First-principles data

r2SCAN gives a trirutile magnesium antimonate(101) slab (terminated by a half-occupied layer of O, with a half-occupied layer of Mg, a half-occupied layer of O and O beneath, from the bulk band edges) an E_vac − E_VBM of 7.66 eV. HSE06 gives a La11Y5O24(001) slab (C2) (LaO2-terminated, with Y2O2, LaO2 and LaO2 beneath, from the bulk band edges) an E_vac − E_VBM of 5.40 eV. HSE06 predicts that a perovskite strontium tantalum oxynitride(101) slab (I4/mcm) (terminated by a half-occupied layer of SrN, with O beneath, from the bulk band edges) has an E_vac − E_VBM of 5.54 eV. HSE06 predicts that a La2NiScO6(10-1) slab (P21/c) (O-terminated, with O and O beneath, from the bulk band edges) has an E_vac − E_VBM of 6.37 eV. HSE06 predicts that an AgCuCdSiTe4(001) slab (I-4) (terminated by a half-occupied layer of AgCu, with 2 Te beneath, from the bulk band edges) has an E_vac − E_VBM of 4.88 eV. r2SCAN gives a Gd5Y3O12(011) slab (I212121) (O-terminated, with GdO beneath, from the bulk band edges) an E_vac − E_VBM of 5.03 eV. HSE06 predicts that the (101) surface of MgGeAs2 (I-42d) (ending in half a plane of As over Mg, from the bulk band edges) has an E_vac − E_VBM of 4.83 eV. r2SCAN gives a Ti3SnO8(011) slab (Immm) (terminated by 2 O, with TiSn beneath, from the bulk band edges) an E_vac − E_VBM of 7.90 eV. r2SCAN+rVV10 gives a Pb2CdO2Cl2(20-3) slab (C2/m) (Pb-terminated, with O, Cl and O beneath, from the bulk band edges) an E_vac − E_VBM of 5.79 eV. r2SCAN predicts that a CsAgF3(101) slab (I4/mcm) (terminated by a half-occupied layer of CsF, with F beneath, from the bulk band edges) has an E_vac − E_VBM of 5.88 eV. HSE06 predicts that a calcium magnesium silicide(101) slab (Pnma) (CaSi-terminated, with Ca beneath, from the bulk band edges) has an E_vac − E_VBM of 2.94 eV. r2SCAN gives the (100) surface of Cu2Te2O5Cl2 (P-4) (ending in half a plane of O over Cl, from the bulk band edges) an E_vac − E_VBM of 7.26 eV.